Calculated properties

formula	symmetry	system	functional	E_strain [meV atom⁻¹]	⟨σ∥⟩ (tension positive) [GPa]
HgTe (mercury telluride)	P4_2/mnm	+0.5% biaxial strain parallel to (001)	Stillinger-Weber (force field)	0.267	0.238